DFT results

| compound | space group | functional | remark | result |
|---|---|---|---|---|
| TaMnCo4 | F-43m | r²SCAN | metallic, and in good metals electrons carry most of the heat | ratio of bulk modulus to shear modulus 2.41; P-wave velocity V_P 5.39 km s⁻¹; speed of sound (transverse waves) 2.79 km s⁻¹; Debye velocity 3.12 km s⁻¹; Debye temperature θ_D 403 K; minimum lattice thermal conductivity 1.1 W m⁻¹ K⁻¹ |
| K4CoO4 | P4_2/nmc | HSE | - | maximum absolute local magnetic moment on Co (atomic-sphere integration) 3.06 μ_B; maximum absolute local magnetic moment on O (atomic-sphere integration) 0.37 μ_B |
| Ti3Ta2Co2 | C2/m | r²SCAN | - | average net Bader charge per Ti atom 1.09 e; average net Bader charge per Ta atom 0.03 e; average net Bader charge per Co atom -1.66 e |
| Ni6IrPd | P4/mmm | r²SCAN | - | unscreened plasma energy of the conduction electrons 5.84 eV; smallest principal value of unscreened ħω_p 5.50 eV; quasi-static Q_LSPR (−ε_1/ε_2) at 633 nm 0.58; solar absorptance of an opaque sample 27 %; visible transmittance T_vis at a film thickness of 10 nm 17 %; width of the energy range where the principal components of Re ε differ in sign 0.00 eV |
| Nb3MnRh4 | Pmma | r²SCAN | - | net magnetic moment μ 0.00 μB per atom |
| Bi2MnScO6 | C2/c | r2SCAN+U | - | unsigned on-site spin magnetic moment (Mn, w/ SOC) 3.34 μ_B |
| ScTiSnN | P63mc | r²SCAN | - | small-sphere absorption in water over the 400–700 nm range 15 μm²/μm³; small-sphere absorption in water over the 700–1350 nm range 5.9 μm²/μm³ |
| Ti5B2Se | I4/mcm | r²SCAN | - | average net Bader charge per Ti atom 1.09 e; average net Bader charge per B atom -1.83 e; average net Bader charge per Se atom -1.81 e |
| Li6Sb2S7 | C2/m | r²SCAN | - | D(E_F) with spin-orbit interaction 0.06 per eV per atom |
| Ag2SnSe2 | R-3m | r²SCAN | - | d_NN(Ag–Se) 2.72 Å; d_NN(Sn–Se) 3.00 Å |
| Fe3Sn | Pmmn | r²SCAN | - | product of resistivity and electron mean free path along the least favourable axis 16.4 ×10⁻¹⁶ Ω m²; degree of transport spin polarisation 87 % |
| K2CN4O5 | P2_1/c | r²SCAN | - | m_e* (DOS) 5.3 m_0; effective density of states for electrons at T = 300 K 3.1e+20 cm^-3; gap to the next-higher conduction band 0.00 eV; hole effective mass 43 m_0; effective hole mass for density of states calculations 20 m_0; VB effective density of states at 300 K 2.2e+21 cm^-3 |